Calculated properties

At the HSE06 level, Ba3BiO6 in R-3, #148 shows a magnitude of the largest O magnetic moment within atomic spheres of 0.17 μ_B.
According to r2SCAN, ThTl in Pbcm, #57 has an energy width ΔE of the hyperbolic window of 0.00 eV and an average interband contribution to Im(ε) in the 800–2500 nm range of 45.
According to r2SCAN+rVV10, CsLiUP2S8 in R-3c, #167 has an E_above_hull of 0.0 meV atom⁻¹, an atomization energy per atom of 4.14 eV per atom, a crystallographic density Dx of 3.57 g/cm³ and an energy of formation including the spin-orbit interaction of -1.050 eV per atom.
According to r2SCAN, TiTa2Se4 in C2/m, #12 has a second-order elastic constant C46 of 8.5 GPa.
At the r2SCAN level, Cu4Zn2Ge in Cmmm, #65 shows an E_f of 0.06 eV per atom.
At the r2SCAN level, RhZn3 in I4/mmm, #139 shows a Rh 4d partial density of states at the Fermi level per eV per Rh atom of 0.50 and a Zn 3d partial density of states at the Fermi level per eV per Zn atom of 0.009.
At the r2SCAN shifted to the HSE06 gap level, UP2O8I in C2/m, #12 shows a refractive index extrapolated to infinite wavelength of 1.78, an ε_inf of 3.16, an index of refraction at 589 nm of 1.93, a birefringence in the long-wavelength limit of 0.193, a birefringence value (Δn) at λ = 589 nm of 0.320 and an optical absorption edge at 1 μm⁻¹ (direct transitions only) of 2.19 eV.
At the r2SCAN level, Th2NiB10 in Pbam, #55 shows an average partial charge on thorium by Bader partitioning of 2.05 e, an average partial charge on nickel by Bader partitioning of -0.07 e and an average partial charge on boron by Bader partitioning of -0.40 e.
At the r2SCAN level, CaYNi4Sn2 in P-6m2, #187 shows an interband contribution to ε2 at 3 eV of 6.7 and an interband contribution to ε2 at 5 eV of 6.5.
According to r2SCAN, ScCoGe in P4/nmm has a Drude plasma frequency of 2.70 eV, an RMS Fermi velocity of 3.55 ×10⁵ m/s, a resistivity–mean free path product (ρλ) of 25.4 ×10⁻¹⁶ Ω m², a lowest Drude plasma frequency of 2.55 eV, a Drude plasma energy (maximum over directions) of 2.97 eV and a product of resistivity and electron mean free path along the most favourable axis of 22.3 ×10⁻¹⁶ Ω m².
At the r2SCAN+rVV10 level, CaB2N2H10 in C2, #5 shows a dE_g/dP of -31.7 meV/GPa, a calculated V(dE_g/dV) of 0.67 eV, a calculated direct-gap volume deformation potential aV of -0.48 eV and a bulk modulus under hydrostatic loading of 21.3 GPa.
According to r2SCAN+rVV10, CaSn2N2 in R-3m, #166 has a second-order elastic constant C11 of 173 GPa, a second-order elastic constant C12 of 45.7 GPa, a second-order elastic constant C13 of 15.2 GPa, a second-order elastic constant C33 of 37.5 GPa, a second-order elastic constant C44 of 8.2 GPa and a second-order elastic constant C14 of -4.2 GPa.
At the r2SCAN level, Ba7Ga(BO3)6 in R-3, #148 shows a maximum ρλ over the transport axes of 243 ×10⁻¹⁶ Ω m² and a spin polarization of the current of -100 %.
At the r2SCAN level, Y5Ga2 in C2/c, #15 shows a Js of 0.17 T and a P(EF) of 67 %.
At the r2SCAN+rVV10 level, Cs4Zr6BBr17 in P-421m, #113 shows an average volume per atom of 32.4 Å³/atom.
At the r2SCAN level, Tm5As2O10Cl in C2/m shows an E_f of -3.21 eV per atom.
According to r2SCAN+rVV10, KAgYBr6 in C2, #5 has a number of 3p electrons per potassium atom in filled states of 6.0, a potassium 3p band centre (filled states only, valence band top at zero) of -12.24 eV, a number of 4d electrons per silver atom in filled states of 9.6, a silver 4d band centre (filled states only, valence band top at zero) of -3.21 eV, a number of 4d electrons per yttrium atom in filled states of 1.7 and a number of 4p electrons per bromine atom in filled states of 5.5.
At the r2SCAN level, Rb2LiPO4 in Cmc21, #36 shows a conduction-band density-of-states effective mass of 0.47 m_0, a 300 K effective density of conduction-band states NC of 8e+18 cm^-3, an energy separation between the two lowest conduction bands of 1.95 eV, a mh* of 5.7 m_0, a hole DOS mass mdh of 8.2 m_0 and a valence-band effective DOS at 300 K of 5.9e+20 cm^-3.
At the r2SCAN level, TlUO2(HSeO3)(SeO3) in P21/c shows a first-neighbor distance r(H–O) of 0.99 Å, a first-neighbor distance r(Se–O) of 1.68 Å, a first-neighbor distance r(U–O) of 1.79 Å and a first-neighbor distance r(Tl–O) of 2.79 Å.
At the r2SCAN+rVV10 shifted to the HSE06 gap level, CsHoMgCl6 in P312, #149 (remark: 4f levels left out) shows an optical absorption edge at 1 μm⁻¹ (direct transitions only) of 6.84 eV, a calculated E_onset − Eg of 0.03 eV, an optical absorption edge at 10 μm⁻¹ (direct transitions only) of 6.96 eV, a direct contribution to the absorption coefficient at 589 nm of 0.00 per μm and a η_max of an ideal 0.5 μm thick solar cell (direct transitions only) of 0.0 %.
According to r2SCAN+rVV10, Rb3AuBi2 in C2/c has an E_f of -0.45 eV per atom.
At the r2SCAN level, Ti4IrC2 in Cmcm, #63 shows an interband contribution to ε2 at 0.5 eV of 61, an interband contribution to ε2 at 0.75 eV of 50, an interband contribution to ε2 at 1 eV of 37, an interband contribution to ε2 at 1.25 eV of 40, an interband contribution to ε2 at 1.5 eV of 33 and an interband contribution to ε2 at 2 eV of 19.
According to r2SCAN, CuNiSe3 in C2/m, #12 has an interband contribution to ε2 at 3 eV of 7.1 and an interband contribution to ε2 at 5 eV of 2.7.
At the r2SCAN level, Na2MnH9 in P-62m, #189 shows an E_above_hull of 0.0 meV atom⁻¹, an atomization energy per atom of 2.34 eV per atom and a crystallographic density Dx of 1.89 g/cm³.